Computed values

Q: What does r2SCAN meta-GGA give for Ca2Ag3AlSn4 (P-4m2)?
A: The permittivity at 633 nm (ε1) is 5.4 and the permittivity at 633 nm (ε2) is 18.

Q: What does r2SCAN meta-GGA give for Th₂AlH₄ (I4/mcm, no. 140)?
A: The permittivity at 633 nm (ε1) is -5.0 and the permittivity at 633 nm (ε2) is 23.

Task: estimate the r2SCAN meta-GGA result for Ca₂Ni₄SnGe₃ (P4̄m2, no. 115).
Answer: permittivity at 633 nm (ε1) -7.5 and permittivity at 633 nm (ε2) 11

Q: What does r2SCAN meta-GGA give for Rh2AgB (R-3m)?
A: The permittivity at 633 nm (ε1) is -5.7 and the permittivity at 633 nm (ε2) is 14.

Q: What does r2SCAN meta-GGA give for ZrPdPtZn (I4̄m2, no. 119)?
A: The permittivity at 633 nm (ε1) is 5.7 and the permittivity at 633 nm (ε2) is 22.

Q: What does r2SCAN meta-GGA give for Sc₅HfAs₆ (C2/m, no. 12)?
A: The permittivity at 633 nm (ε1) is 11 and the permittivity at 633 nm (ε2) is 12.

Task: estimate the r2SCAN meta-GGA result for Nb₇W (I4/mmm, no. 139).
Answer: permittivity at 633 nm (ε1) -2.2 and permittivity at 633 nm (ε2) 21

Q: What does r2SCAN meta-GGA give for Nb₃PdCu (I4mm, no. 107)?
A: The permittivity at 633 nm (ε1) is 3.9 and the permittivity at 633 nm (ε2) is 30.

Q: What does r2SCAN meta-GGA give for V2Cr2C3 (C2/m)?
A: The permittivity at 633 nm (ε1) is 2.1 and the permittivity at 633 nm (ε2) is 22.

Task: estimate the r2SCAN meta-GGA result for La5Au4In (P4/mmm).
Answer: permittivity at 633 nm (ε1) -6.3 and permittivity at 633 nm (ε2) 19

Q: What does r2SCAN meta-GGA give for Ni₈PdP₂ (P1̄, no. 2)?
A: The permittivity at 633 nm (ε1) is -5.6 and the permittivity at 633 nm (ε2) is 19.

Q: What does r2SCAN meta-GGA give for TaVGe (Pnma, no. 62)?
A: The permittivity at 633 nm (ε1) is 1.8 and the permittivity at 633 nm (ε2) is 20.

Q: What does r2SCAN meta-GGA give for Hf₂NiRu (P4/mmm, no. 123)?
A: The permittivity at 633 nm (ε1) is 3.6 and the permittivity at 633 nm (ε2) is 17.

Q: What does r2SCAN meta-GGA give for Y₂RhIrZn (Imm2, no. 44)?
A: The permittivity at 633 nm (ε1) is 0.76 and the permittivity at 633 nm (ε2) is 15.

Task: estimate the r2SCAN meta-GGA result for Ta₂Cr₃Al (R3̄m, no. 166).
Answer: permittivity at 633 nm (ε1) 2.1 and permittivity at 633 nm (ε2) 31

Q: What does r2SCAN meta-GGA give for CaAg5In (I-4m2)?
A: The permittivity at 633 nm (ε1) is -16 and the permittivity at 633 nm (ε2) is 8.4.

Q: What does r2SCAN meta-GGA give for MoRh5In4 (P4/mmm)?
A: The permittivity at 633 nm (ε1) is -1.6 and the permittivity at 633 nm (ε2) is 20.

Task: estimate the r2SCAN meta-GGA result for RhPt₃Ge₄ (Pm, no. 6).
Answer: permittivity at 633 nm (ε1) 10 and permittivity at 633 nm (ε2) 19

Q: What does r2SCAN meta-GGA give for Ag9Al2Sn (P4/mmm)?
A: The permittivity at 633 nm (ε1) is -19 and the permittivity at 633 nm (ε2) is 8.1.

Task: estimate the r2SCAN meta-GGA result for MgPt₂Au₈ (C2/m, no. 12).
Answer: permittivity at 633 nm (ε1) -8.4 and permittivity at 633 nm (ε2) 15

Task: estimate the r2SCAN meta-GGA result for V₄CuAlC₂ (P6̄m2, no. 187).
Answer: permittivity at 633 nm (ε1) -0.54 and permittivity at 633 nm (ε2) 17

Q: What does r2SCAN meta-GGA give for Hf3Mn2In (P4/mmm)?
A: The permittivity at 633 nm (ε1) is 15 and the permittivity at 633 nm (ε2) is 24.

Q: What does r2SCAN meta-GGA give for DyCu2In (Fm-3m)?
A: The permittivity at 633 nm (ε1) is 2.5 and the permittivity at 633 nm (ε2) is 15.

Task: estimate the r2SCAN meta-GGA result for MgPd₆Sb₂ (P6̄2m, no. 189).
Answer: permittivity at 633 nm (ε1) -9.7 and permittivity at 633 nm (ε2) 18